Simulation summary

[r2SCAN+rVV10//rev-vdW-DF2] CH2OH adsorbed on the Ru(0001) surface with 1.9 preadsorbed EtCp ligands per nm², 1.59 nm² cell (remark: the same calculation in rev-vdW-DF2 missed its lab check on clean surfaces): formation energy (against CH4(g), H2O(g) and H2(g)) = 0.88 eV
[rev-vdW-DF2] Mo((CH3)3CN)2(N(CH3)2) adsorbed on Mo(111) (remark: this method missed its lab check): formation energy (against Mo(s), CH4(g), NH3(g) and H2(g)) = 3.44 eV